| formula | symmetry | functional | total magnetic moment per atom [Bohr magnetons per atom] |
|---|---|---|---|
| strontium niobium oxide Sr3Nb4O12 | Im-3, no. 204 | DFT (r2SCAN) | 0.00 |
| intermetallic Cu2PtGa | P4/mmm, no. 123 | DFT (r2SCAN) | 0.00 |